DFT results

1. AlInSb2 [Cm, #8], +2% uniaxial strain along [001], other dimensions held: GGA-PBEsol mean NN distance 2.724 Å, min. Sb–1NN distance 2.661 Å, longest Sb bond length in the first coordination shell 2.850 Å
2. SSeSn2, nanosheet, +2.4% uniaxial strain along a shortest lattice vector, other dimensions held: GGA-PBE mean NN distance 2.638 Å, distance between the outermost atomic planes 2.718 Å, min. S–1NN distance 2.579 Å, longest S bond length in the first coordination shell 2.579 Å
3. trigonal Te [P3_221, #154]: GGA-PBE (remark: doubtful) mean NN distance 2.909 Å
4. Hf3N4 [I-43d, #220], +2.4% biaxial strain in the (001) plane, other dimensions held: GGA-PBEsol mean NN distance 2.064 Å, min. N–1NN distance 2.064 Å, longest N bond length in the first coordination shell 2.073 Å
5. IrCo2PtSi4 [Pm], on the lattice of IrCo2NiSi4: GGA-PBEsol mean NN distance 2.272 Å, average distance from the Pt site to its 6 nearest neighbors 2.427 Å
6. SSnTe, nanosheet, +1% biaxial strain in its plane: GGA-PBE mean NN distance 2.738 Å, distance between the outermost atomic planes 10.41 Å, min. Sn–1NN distance 2.615 Å, longest Sn bond length in the first coordination shell 2.960 Å
7. S2Se2SnZr, nanosheet, +2% biaxial strain in its plane: GGA-PBEsol mean NN distance 2.619 Å, distance between the outermost atomic planes 3.163 Å, min. S–1NN distance 2.561 Å, longest S bond length in the first coordination shell 2.665 Å
8. BaCaNb2O6 [P4/mmm, #123], on the lattice of BaSrNb2O6: GGA-PBE mean NN distance 2.211 Å, average distance from the Ca site to its 12 nearest neighbors 2.872 Å
9. Ge2O4S2Ti [P1, #1], on the lattice of SnGe2S2O4: r²SCAN mean NN distance 1.858 Å, average distance from the Ti site to its 2 nearest neighbors 1.787 Å
10. FeNi4Pt2Ti [Pmmm, #47], on the lattice of MnFePt2Ni4: LDA mean NN distance 2.527 Å, average distance from the Ti site to its 12 nearest neighbors 2.563 Å
11. NbS4W [Cm, #8], on the lattice of NbWSe4: rev-vdW-DF2 mean NN distance 2.455 Å, average distance from the S site to its 3 nearest neighbors 2.477 Å
12. S3SeVW [P3m1, #156], on the lattice of TaWS3Se: PBE+D3(BJ) mean NN distance 2.419 Å, average distance from the V site to its 6 nearest neighbors 2.379 Å